{"formula": "CoSi2(111) (bare, Si-Co-Si termination)", "case": "surface Co atom (bonded to H and 7 Si; 0.6 Å below the adsorbate-free surface's top heavy atom) beside reacted SiH(NMe2)3 (split into C6H18N3Si (on Co and Si) and H (on Co)), adsorbed at a surface density of 0.91 × 10¹⁴ per cm²", "xc": "PBEsol ΔSCF on r2SCAN+rVV10 geometries", "remark": "its lab check passed, but had no case like this; its calibration, in a metal, may not carry over; other products may be lower", "E_B(Co 2p3/2) (E_F = 0, calibrated to one experimental line) [eV]": 778.59}
{"formula": "adsorbate-free Co(0001)", "case": "surface Co atom (bonded to H and 9 Co, and to B of the adsorbate; level with the adsorbate-free surface's top heavy atom; one of 2 alike) beside reacted B2H6 (split into B2H5 (on Co) and H (on Co)), adsorbed at a surface density of 1.19 × 10¹⁴ per cm²", "xc": "r2SCAN ΔSCF on r2SCAN+rVV10 geometries", "remark": "its lab check passed, but had no case like this; its calibration, in a metal, may not carry over; other products may be lower; about the mean of a spin-split line", "E_B(Co 2p3/2) (E_F = 0, calibrated to one experimental line) [eV]": 778.43}